Calculated properties

compound  space group  case  functional  remark  highest zone-center phonon [cm-1]
C (carbon)  R3̄m, No. 166  sheet, 4-layer stack  LDA  without LO-TO splitting  1621
CdSiCTe  R3m  -  GGA-PBEsol  without LO-TO splitting  865